Computed values

[r2SCAN with HSE06 band edges] rhombohedral HgGa4P4Se [#160], C(P), site 3a at 0 0 0.84: transition level above valence band (0/-1) = 0.05 eV, transition level below conduction band (0/-1) = 1.58 eV
[r2SCAN with HSE06 band edges] Cs2ZrF6 [P-3m1], Ba on Cs's site, in the growth that favours it most (remark: further charges may be stable): formation energy with Fermi level at valence band top (charge +1) = -6.53 eV, formation energy with Fermi level at valence band top (charge 0) = 0.58 eV, formation energy with Fermi level at valence band top (charge -1) = 10.35 eV
[DFT (r2SCAN)] orthorhombic MnFe2Ge2(001) slab [#51], outermost layer FeGe, subsurface 2 Mn and, on the other side, outermost layer Ge, subsurface 2 Fe: mean surface energy = 1.50 J/m², mean tensile surface stress averaged over directions = 0.7 N/m
[DFT (r2SCAN)] tetragonal CaFe4Al8(110) slab [#139], outermost layer half a layer of CaFe2, subsurface 2 Al: surface energy = 1.84 J/m²
[r2SCAN with HSE06 band edges] β-K2CO3 [C2/c], O vacancy, site 8f at 0.17 0.4 0.69 (remark: further charges may be stable): zero phonon line (electron capture at charge +1) = 3.51 eV, relaxation energy (electron capture at charge +1) = 1.60 eV, mean phonon energy (electron capture at charge +1) = 102 meV, classical barrier to nonradiative capture (electron capture at charge +1) = 0.58 eV, emission peak if radiative (electron capture at charge +1) = 1.92 eV, emission width at 300 K (electron capture at charge +1) = 0.97 eV
[DFT (r2SCAN)] L10 iron palladium [#123], neutral V(Pd), Pd-rich: defect formation energy = 2.07 eV
[r2SCAN+rVV10] orthorhombic AuAlS2 [#72]: layer electron affinity = 2.96 eV, layer thickness between outermost nuclei = 2.55 Å, layer spacing in the crystal = 4.47 Å, shortest contact between layers = 3.45 Å
[DFT (r2SCAN)] orthorhombic Sc8Ru2Ga(010) slab [#44], outermost layer Sc2Ga, subsurface Sc and, on the other side, outermost layer Sc, subsurface ScRu: mean surface energy = 1.50 J/m², mean tensile surface stress averaged over directions = 0.9 N/m
[r2SCAN with HSE06 band edges] orthorhombic scandium tantalate [#30], Sc(Ta): emission width at 300 K (electron capture at charge -1) = 0.67 eV
[hybrid DFT (HSE06)] CuAu-I ordered InGaAs2 [P-4m2], C on As's site next to Te on As's site, an ordered alloy: net spin moment (charge 0) = 0 μB
[DFT (r2SCAN)] orthorhombic Mn2GeS4(110) slab [#62], outermost layer half a layer of Mn, subsurface 2 S, GeS2, Mn, half a layer of Mn and Mn: surface energy = 0.61 J/m²
[r2SCAN+rVV10] AgInTeSe [I212121], neutral Te vacancy, Te-rich: unrelaxed formation energy = 3.10 eV, change of net moment = 0.0 μB
[DFT (r2SCAN)] hexagonal La5Sn3C(10-10) slab [#193], outermost layer Sn, subsurface La: outer atoms move out from slab middle (Sn) = -0.21 Å
[r2SCAN+rVV10] orthorhombic Ba2MnScS5(010) slab [#36], outermost layer S, subsurface S and Mn: tensile surface stress averaged over directions = -0.1 N/m
[DFT (r2SCAN)] tetragonal manganese distannide(110) slab [#140], outermost layer Sn, subsurface 2 Mn: work function = 4.16 eV
[r2SCAN+rVV10 with HSE06 band edges] rock-salt barium selenide [#225], K(Ba) (remark: further charges may be stable): unpaired electrons (charge 0) = 1, unpaired electrons (charge -1) = 0.00
[hybrid DFT (HSE06)] indium phosphide, (V(In)–V(P)) defect complex (remark: v_In can rearrange into a lower defect): binding energy (positive if they attract) (v_In(-1) + v_P(+1) → v_In–v_P(0)) = 2.38 eV, binding energy (positive if they attract) (v_In(-3) + v_P(+1) → v_In–v_P(-2)) = 2.04 eV
[PBE0] β-silicon nitride, (C(N)–Si(N)) defect complex: transition level above valence band (0/-2) = 4.95 eV
[r2SCAN+rVV10] MnF5 [P21], (021) surface, ending in F over half a plane of F, F, F (out of MnF), half a plane of F, Mn, half a plane of F, F, MnF3 (out of MnF4) and F, from the bulk band edges (remark: The electron affinity lies outside the usual range, so it may be wrong): electron affinity = 9.25 eV
[r2SCAN with HSE06 band edges] double perovskite Ba2CaTeO6, V(Te) (remark: further charges may be stable): zero phonon line (electron capture at charge -1) = 2.74 eV, relaxation energy (electron capture at charge -1) = 0.93 eV, mean phonon energy (electron capture at charge -1) = 42 meV, lower bound on the Huang Rhys factor (electron capture at charge -1) = 22.4, classical barrier to nonradiative capture (electron capture at charge -1) = 0.88 eV, emission peak if radiative (electron capture at charge -1) = 1.81 eV
[r2SCAN with HSE06 band edges] monoclinic tungsten trioxide [#14], S(O), site 4e at 0.25 0.18 0.49 (remark: further charges may be stable): transition level above valence band (+4/0) = 2.14 eV, transition level below conduction band (+4/0) = 0.95 eV
[hybrid DFT (HSE06)] RbH2SeI [Pmma]: calculated layer band gap = 4.49 eV
[hybrid DFT (HSE06)] tetragonal BaSrHf2O6(110) slab [#121], outermost layer BaSrO2, subsurface O, from the bulk band edges: electron affinity = -0.65 eV
[r2SCAN+rVV10] triclinic UTe4Br5(011) slab [#2], outermost layer Te, subsurface Te, Te (out of Te2Br), Te, Te, TeBr (out of Te2Br), TeBr, Te and 2 Br: outer atoms move out from slab middle (Te) = -0.25 Å